Calculated properties

According to PBEsol+DMFT at 600 K, paramagnetic, perovskite InCrO₃ has a largest instantaneous local magnetic moment along one axis from DMFT of 3.05 μ_B, a maximum persistent local magnetic moment along one axis in the paramagnetic state (DMFT) of 2.9 μ_B and a paramagnetic DFT+DMFT gap of 1.7 eV.
According to PBEsol+DMFT at 600 K, paramagnetic, double perovskite Tb₂NiMnO₆ (remark: 4f moments left out; 4f levels left out) has a largest instantaneous local magnetic moment along one axis from DMFT of 3.15 μ_B, a maximum persistent local magnetic moment along one axis in the paramagnetic state (DMFT) of 3.0 μ_B and a paramagnetic DFT+DMFT gap of 2.7 eV.